Computed values

* monoclinic hafnium dioxide (P2₁/c), P replacing O (PO), on the O site with 3 Hf neighbours at a mean 2.08 Å, net spin 0 μB at charge +1 and 1 μB at charge 0: HISS (remark: it has rearranged away from the named sites; a lower electronic state was found; one charge is never the lowest (negative U); the host also self-traps holes; such values missed their lab check) vertical optical emission energy, defect to valence band, charge 0 before capture 1.92 eV, vertical photoionization energy for hole emission from charge state +1 6.27 eV
* diamond cubic Si (Fd-3m), Au on Si's site next to In on Si's site, net spin 1 μB at charge +1 and 2 μB at charge 0: DD-r2SCAN (remark: the spin is unsure; such values missed their lab check) classical (Franck-Condon) emission energy for radiative electron capture at charge +1 0.89 eV, vertical photoionization energy for electron emission from charge state 0 1.01 eV, vertical optical emission energy, defect to valence band, charge 0 before capture 0.14 eV, vertical photoionization energy for hole emission from charge state +1 0.26 eV
* 4H-silicon carbide (P6₃mc), Mo replacing Si (MoSi), on the quasi-cubic site of Si, net spin 0 μB at charge +2 and 1 μB at charge +1: r2SCAN (remark: such energies were too low in their lab check) classical (Franck-Condon) emission energy for radiative electron capture at charge +2 1.98 eV, vertical photoionization energy for electron emission from charge state +1 2.58 eV, vertical photoionization energy for hole emission from charge state +2 0.62 eV
* wurtzite GaN (P63mc), interstitial W, net spin 1 μB at charge +5 and 0 μB at charge +4: HISS (remark: an unsure charge correction; such values missed their lab check) classical (Franck-Condon) emission energy for radiative electron capture at charge +5 2.64 eV, vertical photoionization energy for hole emission from charge state +5 1.42 eV